NH/TiN(111) (1 ML, bulk-continuation N sites), surface Ti atom (bonded to 3 N, and to O of the adsorbate; 0.7 Å above the adsorbate-free surface's top heavy atom) beside adsorbed atomic O, θ = 1.08 nm⁻²; r2SCAN+rVV10 (remark: an idealized termination; a bond of the surface opens); r(Ti-N): 1.99 Å; r(Ti_surf–O_ads): 1.64 Å